First-principles data

crystal, method, remark, result
hydrogen in molybdenum with 50 ppm of titanium at −1.5 GPa and 100°C, PBE, positive pressure is hydrostatic tension, hopping barrier 0.120 eV; binding energy at the trapping site 0.208 eV
H in Cu with 2000 ppm Y at 300 °C, VASP (PBEsol), -, "hopping barrier 0.410 eV; binding energy at the trapping site 0.0872 eV; log10 of the effective Sieverts' constant in mol m⁻³ Pa^−0.5 -2.89; log10(permeability, mol/(s·m·Pa^0.5)) -12.79"
H in a dilute Pd–Y alloy (100 ppm Y) at 25 °C, VASP (PBEsol), -, "hopping barrier 0.318 eV; binding energy at the trapping site 0.0371 eV; log10 of the effective Sieverts' constant in mol m⁻³ Pa^−0.5 4.94; log10(permeability, mol/(s·m·Pa^0.5)) -6.898"
hydrogen in iridium with 10000 ppm of ruthenium at +0.75 GPa and 480°C, PBE, positive pressure is hydrostatic tension, hopping barrier 0.447 eV; binding energy at the trapping site 0.0774 eV
hydrogen at 480 °C in tungsten with 10 vacancies per million lattice sites, VASP (PBEsol), -, "hopping barrier 0.151 eV; binding energy at the trapping site 1.34 eV; log10 of the effective Sieverts' constant in mol m⁻³ Pa^−0.5 -1.46; log10(permeability, mol/(s·m·Pa^0.5)) -14.14"
H in a dilute Cu–Ca alloy (2 ppm Ca) at 150 °C, VASP (PBEsol), -, "hopping barrier 0.410 eV; binding energy at the trapping site 0.172 eV; log10 of the apparent diffusion coefficient in m²/s -11.21; log10(permeability, mol/(s·m·Pa^0.5)) -14.80"
hydrogen at 100 °C in palladium with 1000 vacancies per million lattice sites, our DFT code (LDA), -, "hopping barrier 0.323 eV; binding energy at the trapping site 0.201 eV; log10 of the effective Sieverts' constant in mol m⁻³ Pa^−0.5 6.19; log10(permeability, mol/(s·m·Pa^0.5)) -5.337"